rev-vdW-DF2 predicts that SiH$_{3}$N(CH$_{3}$)$_{2}$(ad) → SiH$_{2}$N(CH$_{3}$)$_{2}$(ad) + H(ad) on Co/Si-terminated CoSi(100) precovered with 8.5 × 10¹⁴ Cl atoms/cm² (1.17 nm² surface supercell) (remark: this method missed its lab check on clean surfaces' barriers; the surface itself rearranges; the layer rearranges into a higher form than its reference, and a lower one may exist) has a forward barrier E$_{a}$,fwd, referenced to the adsorbed reactant of 0.70 eV.
r²SCAN predicts that non-polar orthorhombic HfO$_{2}$ (space group Pbcn) co-doped with 3.12 cat.% Ca and 6.25 cat.% Nb (cell and ions relaxed to zero stress, single Hf$_{29}$Nb$_{2}$CaO$_{64}$ SQS cell) (remark: not checked against measurements) has a shortest pseudocubic lattice parameter of 4.906 Å, a b$_{pc}$ (a$_{pc}$ ≤ b$_{pc}$ ≤ c$_{pc}$) of 5.222 Å and a length of the longest pseudocubic cell edge of 5.747 Å.
r²SCAN gives a Ga-on-Zn antisite defect adjacent to interstitial O (Ga$_{Zn}$–O$_{i}$) in IGZO in P2/m (cation-ordered cell, M = 1 μB at charge 0, M = 0 μB at charge -1) (remark: one charge is never the lowest (negative U); such values missed their lab check) a structural relaxation energy of the q = 0 state from the atomic positions of the q = -1 state of 0.85 eV, a Huang–Rhys factor in charge state 0, starting from the geometry of charge state -1 of 33, a ħΩ (charge 0, 0/-1 configuration coordinate) of 20 meV, a structural relaxation energy of the q = -1 state from the atomic positions of the q = 0 state of 1.29 eV, a Huang–Rhys factor in charge state -1, starting from the geometry of charge state 0 of 49 and a ħΩ (charge -1, 0/-1 configuration coordinate) of 23 meV.
r²SCAN gives an O atom (bonded to 2 In and 1 Ga; to 1 In, 1 Ga and 1 Zn without the defect; 2.78 Å from the defect) at an O vacancy holding one H (charge +1; as H on metal; the missing O was bonded to 1 In and 2 Zn; nearest metals Zn at 1.9 Å, In at 1.9 Å, Zn at 1.9 Å, Ga at 3.5 Å and Ga at 3.7 Å) in amorphous oxide with a metal composition of In:Ga:Zn = 1:2:1 (remark: not checked against measurements; a learned potential made the glass; includes a lasting rearrangement of the glass; without the cell's charged background, about 0.2 eV higher per unit of positive charge; with the core hole its sign may differ) a ΔE$_{B}$(O 1s, initial state) with respect to the pristine-film O average of -0.34 eV and an O 1s BE shift (initial state only, same atom, defective minus pristine) of 0.33 eV.
G0W0 from r2SCAN + r2SCAN relaxation energies gives C at an interstitial site (C$_{i}$) in inverse spinel zinc orthostannate in P4$_{1}$22 (remark: a lower state may be missing; a charge may not be stable; the host's gap may be too narrow; a doubtful quasiparticle; not converged with the cell's size; not checked against measurements) a donor level (+/0) above E$_{v}$ of 3.23 eV.
r²SCAN predicts that a Ga atom (bonded to 5 O; 2.92 Å from the defect) at an O vacancy holding one H (charge -1; as H on metal; the missing O was bonded to 3 Ga; nearest metals Ga at 1.5 Å, Ga at 1.7 Å, Ga at 2.0 Å, Ga at 3.1 Å and Ga at 3.3 Å) in Ga$_{2}$O$_{3}$ with an amorphous structure (remark: not checked against measurements; a learned potential made the glass; metals trap two of the electrons; without the cell's charged background, about 0.2 eV higher per unit of positive charge; with the core hole its sign may differ) has a ΔE$_{B}$(Ga 1s, initial state) with respect to the pristine-film Ga average of 0.14 eV and a Ga 1s BE shift (initial state only, same atom, defective minus pristine) of -0.03 eV.
r2SCAN+rVV10 gives the etch step *Zr + *OH + HF(g) + NH3(g) → *Zr-F + H2O(g) + NH3(g) (HF turning OH into H2O, with NH3 as the proton's relay) on hydroxylated monoclinic ZrO2(001), with 7.5 bridging OH per nm² (1.07 nm² cell) a zero-point energy correction to the co-adsorption energy of the two reactant molecules of 0.16 eV and a zero-point vibrational energy (ZPVE) correction to the reaction energy, with reactants and products at infinite separation of -0.02 eV.
HSE06-D3//r2SCAN+rVV10 gives AsH$_{3}$ adsorption on OH- and H-covered Ge(100)-2×1, one OH and one H per dimer, all OH on the same side of the row (not dissociated, surface concentration 0.78E14 cm-2) (remark: not checked against measurements) an adsorption energy (negative if bound) of -0.39 eV.